| crystal | symmetry | functional | remark | result |
|---|---|---|---|---|
| VOF3 | P21/c | r²SCAN | - | r2SCAN gap without the coupling 3.18 eV |
| Co2AlB2 | P4/mbm | r²SCAN | - | resistivity times mean free path along worst axis 22.3 ×10⁻¹⁶ Ω m² |
| C₁₄H₁₀O₂ | P1̄, triclinic | r²SCAN+rVV10 | - | volume 9.1 Å³ per atom |
| CdC₄N₂H₄Cl₂ | C2/m, monoclinic | r²SCAN+rVV10 | - | gap slope with pressure -49.4 meV/GPa; calculated gap slope with log volume 1.11 eV; calculated least direct gap slope with log volume 0.87 eV; hydrostatic bulk modulus 22.4 GPa |
| Li3 Pa2 Se6 U1 | C2/m, monoclinic | r²SCAN | - | electrons per atom (filled shells, Pa 6d) 2.6; electrons per atom (filled shells, Pa 5f) 1.8; band centre from the Fermi level (filled shells, Pa 5f) -1.03 eV; electrons per atom (filled shells, U 6d) 2.2; electrons per atom (filled shells, U 5f) 3.1; band centre from the Fermi level (filled shells, U 5f) -0.87 eV |
| Ca2Rh3P3 | Immm | r²SCAN | - | elastic constant (C11) 236 GPa; elastic constant (C12) 83.7 GPa; elastic constant (C13) 118 GPa; elastic constant (C22) 181 GPa; elastic constant (C23) 70.0 GPa; elastic constant (C33) 240 GPa |
| Au2 Sn2 Zn1 | P2₁/m, monoclinic | r²SCAN | - | interband ε2 (0.5 eV) 162; interband ε2 (0.75 eV) 92; interband ε2 (1 eV) 60; interband ε2 (1.25 eV) 43; interband ε2 (1.5 eV) 31; interband ε2 (2 eV) 17 |
| C9H13Cl2NO2 | P21 | r²SCAN+rVV10 | - | mean electron effective mass 5.40 electron masses |
| Ca1 O3 Zr1 | P4/mbm, tetragonal | r²SCAN | - | nearest neighbours (Zr–O) 2.06 Å; nearest neighbours (Ca–O) 2.49 Å |
| Ge2Se3 | R-3m | r²SCAN+rVV10 | metallic, and in good metals electrons carry most of the heat | bulk over shear modulus 3.21; longitudinal sound speed 3.16 km/s; transverse sound speed 1.48 km/s; mean sound speed 1.67 km/s; Debye temperature 177 K; minimum lattice thermal conductivity 0.43 W/(m K) |
| La2Mg4RhPd | Amm2 | r²SCAN | - | elastic constant (C11) 75.3 GPa; elastic constant (C12) 53.6 GPa; elastic constant (C13) 35.6 GPa; elastic constant (C22) 67.0 GPa; elastic constant (C23) 34.8 GPa; elastic constant (C33) 106 GPa |
| Ba2CuGaS4 | P21/m | r²SCAN shifted to the HSE06 gap | - | refractive index at long wavelengths 2.37; electronic permittivity 5.60; refractive index at 589 nm 2.52; birefringence at long wavelengths 0.069; birefringence at 589 nm 0.077; onset of direct absorption at 1 per μm 2.88 eV |